DFT results

HSE06 on r2SCAN geometries predicts that the nearest metal to an H on metal at interstitial H (charge -1) in amorphous InGaZnO4 (remark: such values missed their lab check, which had only other elements; a learned potential made the glass; some sites include a lasting rearrangement of the glass; most sites probably have a lower form) has a mean magnitude of the ¹¹⁵In quadrupolar coupling constant C_Q over 16 sites where that atom is In of 233 MHz, a min abs(C_Q) for ¹¹⁵In over 16 sites where that atom is In of 118 MHz, a largest ¹¹⁵In NMR quadrupolar coupling magnitude C_Q among 16 sites where the atom in question is indium of 441 MHz, a standard deviation (1σ) of the magnitude of the ¹¹⁵In quadrupolar coupling constant C_Q over 16 In sites of 91 MHz, a size of the quadrupole coupling C_Q of ¹¹⁵In (mean over the 8 sites where it's bonded to 4 O and 1 H) of 257 MHz and a size of the quadrupole coupling C_Q of ¹¹⁵In (mean over the 8 sites where it's bonded to 5 O and 1 H) of 209 MHz.